When Al substituting for Ga together with added F near the amorphous SiO2/amorphous InGaZnO4 interface (structural model 2) (6.4 Å into the a-InGaZnO4 from interface 1) is calculated with DFT-r2SCAN (remark: one site in one model; includes a wider rearrangement of the stack; its depth differs with its charge; not checked against measurements), the E_bind (> 0 if bound) relative to interstitial F 7.0 Å into amorphous InGaZnO4, EF at VBM (a-InGaZnO4) is 0.22 eV.